Computed values

AM05 predicts that tetragonal La₄MgAgPb₂ in P4/mmm (1:1 superlattice) has a density of states N(E) averaged over approximately EF ± 0.4 eV of 0.862 states/eV per atom.